crystal & case & functional & remark & result \\
\hline
oxygen interstitial close to the amorphous HfO2/amorphous SiO2 interface & 1.3 Å deep in a-HfO2 from interface 1, 3 Hf bonded in charge state +1, 1 Hf + 1 Si bonded in charge state -2 & TASK & one site in one model; a metastable level in HSE06; the glass itself may hold the carrier; includes a wider rearrangement of the stack; not converged with the cell's size; its depth differs with its charge; the same calculation in HSE06 missed its lab check & transition level above valence band of amorphous HfO2 (-1/-2) 0.59 eV \\
vacant O site near the boundary between non-crystalline HfO2 and non-crystalline Al2O3 & at a depth of 5.5 Å in amorphous HfO2 from interface 1 & TASK & one site in one model; a metastable level in HSE06; a lower structure may be missing; the same calculation in HSE06 missed its lab check & transition level above valence band of amorphous HfO2 (+2/+1) 4.21 eV \\